{"formula": "amorphous SiBCN with 8% H (modelled as Si28B24N54C8H10)", "case": "reaction Si-N + HF → Si-F + H-N of one molecule with one Si-N bond, at one 1.74 Å bond picked as typical, with the attacked Si bonded to 4 N, and the leaving N to 1 B and 2 Si at angles of 116° and 121° to the bond", "xc": "r²SCAN+rVV10", "remark": "this method missed its lab check on reaction energies; the glass is a bond-switching model; other bonds change too; this glass's gap and easiest reactions may be those of defects; the attacked bond doesn't fully break", "ΔE_rxn (vs. free molecule + empty glass, negative = favourable) [eV]": -0.10}
{"formula": "H atom transfer from adsorbed CH2NH2 to the Si-terminated C54-TiSi2(111) surface, leaving CHNH2*", "xc": "RPBE//rev-vdW-DF2", "remark": "not checked against measurements", "reaction energy E_rxn, non-interacting separate adsorbates [eV]": 0.49}
{"formula": "reaction NiCp2* + O* → Ni(cyclo[CCHCHCHCH])(Cp)* + OH* on Ni(111)", "xc": "rev-vdW-DF2", "remark": "this method puts whole depositions too far uphill", "reaction energy E_rxn, non-interacting separate adsorbates [eV]": -1.65}
{"formula": "clean (111) facet of Pt", "case": "reaction MoOF4 → MoOF3* + F*, 1.07 nm² surface unit cell", "xc": "r²SCAN+rVV10", "remark": "not checked against measurements; its electronic state is in doubt; the product is barely a minimum", "ΔE, separated reactants → adsorbed products [eV]": 0.05}
{"formula": "reaction Rh(C2H4)(Cp)* → Rh(C2H4)* + (Cp)* on Si-terminated MnP-type RhSi(011) (axes b < a < c)", "xc": "r²SCAN+rVV10//rev-vdW-DF2", "remark": "this method puts whole depositions too far uphill", "reaction energy E_rxn, non-interacting separate adsorbates [eV]": 0.10}
{"formula": "amorphous-phase Si2N2O", "case": "reaction Si-O + HBr → Si-Br + H-O of one molecule with one Si-O bond, scissile bond of 1.62 Å chosen to give a low-energy transition structure, attacked Si center bearing 2 O and 2 N, departing O 2-fold coordinated by Si with a bond angle of 120°", "xc": "PBE0-D3(BJ) on r²SCAN+rVV10 geometries", "remark": "the same calculation in r2SCAN+rVV10 missed its lab check on reaction energies; a learned potential made the glass; the attacked bond doesn't fully break", "ΔE_rxn (vs. free molecule + empty glass, negative = favourable) [eV]": 0.34}
{"formula": "Si(100)-(2×1) slab fully H-capped at the dimers, one H per dimer atom", "case": "etch step (*Si)SiCl3 + HCl(g) → *SiH + SiCl4(g) (HCl breaking the last Si-Si back bond; once the site has reacted with 2 HCl), surface unit cell of 1.18 nm²", "xc": "ωB97M-V//r²SCAN+rVV10", "remark": "not checked against measurements; other bonds change too", "overall reaction energy, separated reactants to separated products [eV]": -0.85, "reaction energy from the separated reactants to the adsorbed products, before desorption [eV]": 0.48}
{"formula": "*CH3C(CH2)CHC(CH2)CH2 + *O → *CH3C(CH)CHC(CH2)CH2 + *OH on Ru(10-15)", "xc": "r²SCAN+rVV10//rev-vdW-DF2", "remark": "not checked against measurements", "reaction energy E_rxn, non-interacting separate adsorbates [eV]": 0.59}
{"formula": "W(C2H4)* → W* + C2H4* on the W(110) surface", "xc": "RPBE//rev-vdW-DF2", "remark": "this method puts whole depositions too far uphill", "reaction energy E_rxn, non-interacting separate adsorbates [eV]": -0.16}
{"formula": "a-SiO2 (4.1 OH/nm²)", "case": "reaction O-[C4H12NSi]* + Mo(NtBu)2(NMe2)2 → O-Mo(NtBu)2(NMe2)* + [C4H12NSi]NMe2 (Mo(NtBu)2(NMe2)2 = bis(tert-butylimido)bis(dimethylamido)molybdenum) at a full inhibitor layer of bis(dimethylamino)dimethylsilane (bound by SiMe2(NMe2)2 + H* → SiC4H12N* + C2H7N; 2.1 per nm²), 1.45 nm² surface unit cell", "xc": "optB88-vdW//r²SCAN+rVV10", "remark": "not checked against measurements; one patch of a glass that a learned potential made; the slab has a lower form", "ΔE, separated reactants → adsorbed products [eV]": 0.20, "overall reaction energy, separated reactants to separated products [eV]": 0.05}
{"formula": "a-HfO2 (6.7 OH/nm²)", "case": "reaction O-H* + HfCp2Me2 → O-Hf(C5H5)2Me* + CH4 (HfCp2Me2 = bis(cyclopentadienyl)dimethylhafnium) at a full inhibitor layer of acetic acid (bound by AcOH + OH* → C2H3O2* + H2O; 6.7 per nm²), less one molecule per cell,, 1.19 nm² surface unit cell", "xc": "rev-vdW-DF2//r²SCAN+rVV10", "remark": "not checked against measurements; a surface atom is drawn up, over an unknown barrier; one patch of a glass that a learned potential made", "ΔE, separated reactants → adsorbed products [eV]": -1.44, "overall reaction energy, separated reactants to separated products [eV]": -1.22}
{"formula": "a-Al2O3 (7.2 OH/nm²)", "case": "reaction MoCl5 → MoCl4* + Cl* at a full inhibitor layer of iodoethane (bound by EtI + H* → C2H5* + HI; 4.5 per nm²), less one molecule per cell,, 1.11 nm² surface unit cell", "xc": "rev-vdW-DF2//r²SCAN+rVV10", "remark": "not checked against measurements; a product has no bond to the surface, and might desorb; a surface atom is drawn up, over an unknown barrier; one patch of a glass that a learned potential made; other bonds change too; the slab has a lower form", "ΔE, separated reactants → adsorbed products [eV]": -1.67}
{"formula": "surface reaction AlH(CH3)2* + TiI4* → AlH(CH3)2I* + TiI3* on the Al-terminated γ-TiAl(110) surface", "xc": "RPBE//rev-vdW-DF2", "remark": "this method puts whole depositions too far uphill; may include the slab's own magnetism; an adsorbed state has a lower form, perhaps behind a barrier; an adsorbate has partly split", "reaction energy E_rxn, non-interacting separate adsorbates [eV]": -0.78}
{"formula": "cyclo[C(CH2CH3)(SiH2)CHCHCHCH]* → EtCp* + SiH2* on Si-terminated NiSi2(111)", "xc": "rev-vdW-DF2", "remark": "not checked against measurements", "reaction energy E_rxn, non-interacting separate adsorbates [eV]": -0.06}
{"formula": "clean TiN(100)", "case": "reaction [C4H9S]* + ZrCl4 → Cl* + [C4H9S]ZrCl3 at a full inhibitor layer of butanethiol (bound by BuSH → C4H9S* + ½ H2; 5.6 per nm²), 1.78 nm² surface unit cell", "xc": "rev-vdW-DF2//r²SCAN+rVV10", "remark": "not checked against measurements; in the adsorbed product the ligand only bridges to the surface; other bonds change too; the reference layer relaxed to a lower form", "ΔE, separated reactants → adsorbed products [eV]": 0.97}
{"formula": "Cu(100) with 1.0 Cl/nm² on the terrace", "case": "etch step *CuCl + *Cl → CuCl2(g) (the Cu is an adatom, and takes Cl from the terrace), surface unit cell of 1.01 nm²", "xc": "rev-vdW-DF2//r²SCAN+rVV10", "remark": "not checked against measurements; its electronic state is in doubt; the open-shell product is less sure", "reaction energy to the separated products [eV]": 3.22, "E_des of the gaseous product [eV]": 3.25}